Calculated properties

VW4Re4 (I4/mmm) | DFT (r2SCAN) | D_calc 18.71 g cm⁻³ | formation energy with respect to competing phases 57 meV atom⁻¹ | cohesive energy (E_coh) 7.46 eV per atom | electronic density of states at the Fermi level N(EF) 0.60 per eV per atom
monoclinic TaN (C2/m, No. 12), no spin | DFT (r2SCAN) | formation energy from the elements -1.2 eV per atom [observed: TaN (hexagonal): formation enthalpy = -251 kJ/mol, or -1.3 eV/atom (298 K)]